[DFT-r2SCAN] Sc4Pd2AgIn (R-3m): N(E) within ~0.4 eV of EF = 0.696 states/eV per atom
[DFT-HSE06] Ba2CoZnN (P4/mmm), Mg substituting for Co, 1 in 6: ΔE_sub = -0.14 eV
[DFT-r2SCAN] La2YMn4Sn4 (Immm) (remark: not the ground state): formation energy from the elements = -0.51 eV/atom
[DFT (LDA)] YAlN2 (Pna2_1), (100)-oriented surface, 11.9 Å film (remark: doubtful: it includes the strain energy of another functional's geometry): E_surf = 1.58 J/m²
[vdW-DF2] SnGe6Si (Cm): N(E) within ~0.4 eV of EF = 0.058 states/eV per atom
[DFT-r2SCAN] Rh2Pt4In5Sn3 (Pm): crystal density = 10.91 g cm⁻³, average nearest-neighbor distance = 2.690 Å, c lattice constant = 9.940 Å, lattice parameter β (conventional cell) = 104.1 degrees, mean interatomic distance between tin and its 6 nearest neighbouring atoms = 2.809 Å, mean interatomic distance between indium and its 6 nearest neighbouring atoms = 2.811 Å
[rev-vdW-DF2] SnHg3Se4 (I-42m), Au substituting for Hg (site 2 of 2), 1 in 12 (remark: doubtful: it includes the strain energy of another functional's geometry): ΔE_sub = 0.39 eV
[PET-OMAD-S (machine-learned potential)] YTi2Pd9 (P4/mmm), Cu substituting for Pd (site 4 of 4), 1 in 18: ΔE_sub = 0.69 eV
[TASK] Pb3Sn2S2Te3 (Cm), (010)-oriented surface, 8.7 Å film: VBM depth below vacuum = 4.46 eV
[PBEsol+DMFT] vanadyl molybdate (Cm), N substituting for O (next to 1 Mo), 1 in 20: largest long-lived d-shell local moment in the paramagnetic state = 0.572 Bohr magnetons, largest instantaneous d-shell magnetic moment = 1.578 Bohr magnetons
[DFT-r2SCAN] HfPt5Al (P4/mmm): N(E) within ~0.4 eV of EF = 0.324 states/eV per atom
[r²SCAN+SOC] Pd3AuSn (C2/c) (remark: doubtful: it includes the strain energy of another functional's geometry): formation energy from the elements = -0.36 eV/atom